Simulation summary

HSE06 run on LaGeS3 (P21/c) finished: computed least direct gap = 3.12 eV, computed band gap with spin-orbit coupling = 2.86 eV